1. Rb4OsO4 in C2/m: r²SCAN heat of formation -1.4 eV/atom